Computed values

cubic boron nitride, copper substituting for boron, charge 0, spin 1, about C2v symmetry, nucleus: B with 4 N at 1.53 to 1.57 Å, 2.65 Å from the atom with the most spin, mean of 4 alike
functional: hybrid DFT (HSE06)
remark: in a test radical the isotropic part was over 25% off the all-electron value
isotropic hyperfine parameter a for ¹¹B: -5.72 MHz
¹¹B anisotropic hyperfine constant b (A∥ = a + 2b): 0.98 MHz